molecular O₂ at an interstitial site in a-InGaZnO₄ generated with a cooling rate of 3 K/ps, charge -2, as a peroxide ion, with O bonded to Ga at 1.98 Å, Zn at 2.28 Å, and O bonded to Ga at 1.92 Å, In at 2.24 Å / DFT-r2SCAN (remark: a learned potential made the glass) / O-O bond length 1.481 Å / highest harmonic wavenumber of the defect's atoms, with the host held 888 cm-1 / mean Bader charge of that O -0.71 e
Ru in P63/mmc, cleavage through a sheet of interstitial N in the (0001) plane, 3.95 N per nm² or 1 per 4 primitive cells of the plane, neutral cell, cut between atomic planes 2.13 Å apart / RPBE on rescaled r2SCAN geometries (remark: not checked against measurements) / change in the relaxed work of separation per N atom (its segregation energy from the crystal to the new surface, negative if it embrittles) -2.92 eV / relative change in the relaxed work of separation (from the pure crystal's) -37.1 % / relaxed work of separation (both faces together) 3.06 J/m²
SiO₂/relaxed Si₀.₇₅Ge₀.₂₅(001), Si atom (bonded to 2 O at 1.62 to 1.65 Å, 1 Si at 2.37 Å and 1 Ge at 2.43 Å; 1.0 Å into the Si0.75Ge0.25 from the interface) in a stack / PBEsol ΔSCF on HSE06 geometries (remark: atoms' shifts narrowly missed their lab check; one small model of the interface; the alloy is an ordered stand-in; the frozen core made Si's shifts 12% too large in test molecules) / core-level Si 2p binding-energy shift (relative to the mean line inside the Si0.75Ge0.25) 1.82 eV / initial-state part of the Si 2p shift (relative to the mean line inside the Si0.75Ge0.25) 1.19 eV / final-state (screening) part of the Si 2p shift (relative to the mean line inside the Si0.75Ge0.25) 0.63 eV
diamond cubic elemental silicon, hydrogen–zinc defect pair (Hᵢ–Zn_Si), charge 0, spin 1/2, about C1 symmetry, nucleus: Si with 4 Si at 2.35 to 2.36 Å, 3.76 Å from the atom with the most spin / DFT-HSE06 (remark: probably depends on the cell's size) / net spin on the atom (in its Voronoi cell) 0.025 electrons / net s spin on the atom (in its PAW sphere) 0.001 electrons / net p spin on the atom (in its PAW sphere) 0.011 electrons / net d spin on the atom (in its PAW sphere) 0.001 electrons